Computed values

r²SCAN+U gives YAc2MoO6 in P21/c a mh* (∥ b) of 2.9 m_0, a hole mass 3° off the a-axis of 5.8 m_0 and a hole effective mass at 3° from the normal to the ab plane of 16 m_0.
r²SCAN+rVV10 gives K2Ge3As3 in Pnnm a mh* along c of 2.1 m_0, a mh* (∥ b) of 4.7 m_0 and an a-axis hole effective mass of 5.1 m_0.
r²SCAN+rVV10 predicts that In2Te2S in Imm2 has a mh* (∥ b) of 0.49 m_0, an a-axis hole effective mass of 0.75 m_0 and a mh* along c of 0.87 m_0.
r²SCAN+rVV10 gives Rb2KAlAs2 in Ibam a mh* along c of 0.66 m_0, an a-axis hole effective mass of 1.1 m_0 and a mh* (∥ b) of 17 m_0.
r²SCAN gives Y3NS3 in P21/c a hole effective mass at 8° from [101] of 0.95 m_0, a mh* (∥ b) of 1.9 m_0 and a hole effective mass at 11° from [10−1] of 6.3 m_0.
r²SCAN+rVV10 predicts that ordered Ta0.5Nb0.5S2 in Pm has a hole mass 3° off the a-axis of 1.8 m_0, a mh* (∥ b) of 1.9 m_0 and a hole effective mass at 3° from the normal to the ab plane of 5.4 m_0.
r²SCAN+rVV10 predicts that BaTb2S4 in Pnma has an a-axis hole effective mass of 0.52 m_0, a mh* along c of 1.7 m_0 and a mh* (∥ b) of 2.4 m_0.
r²SCAN+rVV10 predicts that C4H6BF4LiO2 in P212121 has an a-axis hole effective mass of 50 m_0.
r²SCAN+rVV10 predicts that Sr2SnS4 in P21/m has a mh* (∥ b) of 0.31 m_0, an effective hole mass along a direction tilted 5° from the normal to the b–c plane of 3.1 m_0 and an effective hole mass along a direction tilted 5° from the c axis of 5.2 m_0.
r²SCAN+U predicts that BiIn2CrO6 in R3 has an ab-plane hole mass of 8.2 m_0 and a mh* along c of 3.7 m_0.
r²SCAN+rVV10 predicts that Rb2PbTh2Te6 in C2/m has a mh* (∥ b) of 0.93 m_0, an a-axis hole effective mass of 1.2 m_0 and a hole effective mass perpendicular to the ab plane of 5.6 m_0.
r²SCAN+rVV10 gives K2PuI4Br2 in C2/m a mh* (∥ b) of 0.61 m_0, an effective hole mass along a direction tilted 3° from the c axis of 1.4 m_0 and an effective hole mass along a direction tilted 3° from the normal to the b–c plane of 11 m_0.
r²SCAN+rVV10 gives C10H8Cl2MnN2 in Pban a mh* along c of 3.4 m_0 and an a-axis hole effective mass of 40 m_0.
r²SCAN+U gives KFeMo2O8 in C2/c an a-axis hole effective mass of 3.9 m_0 and a mh* (∥ b) of 9.1 m_0.
r²SCAN gives MgAlVS4 in Imma an a-axis hole effective mass of 2.4 m_0, a mh* along c of 6.0 m_0 and a mh* (∥ b) of 8.6 m_0.
r²SCAN+U gives Na3Y3MoO8 in C2/m a hole effective mass at 9° from the normal to the ab plane of 33 m_0.